Calculations on Th3P2N2 (R-3m, No. 166) with r2SCAN meta-GGA yield an n-type DOS effective mass of 2.1 m_0, an effective conduction band density of states (300 K) of 7.6e+19 per cm³, an E_CB2 − E_CB1 of 1.24 eV, a hole eff. mass of 1.2 m_0, a hole DOS effective mass of 2.4 m_0 and an effective density of states at the valence band edge at 300 K of 9.3e+19 per cm³. With r2SCAN meta-GGA, we obtain for MgCoGa (Pmmm, No. 47) a ΔEf of -0.10 eV per atom. Calculations on Ba2AuIn3Al4 (P-4m2, No. 115) with r2SCAN meta-GGA yield an interband ε2 at 3 eV of 16 and an interband ε2 at 5 eV of 4.8. Calculations on Sr(ClO4)2·4H2O (P-1, No. 2) with r2SCAN+rVV10 yield a mh* (5° from b) of 12 m_0, a valence-band hole effective mass at an angle of 16° to the reciprocal axis a* of 34 m_0 and a valence-band hole effective mass at an angle of 14° to the reciprocal axis c* of 45 m_0.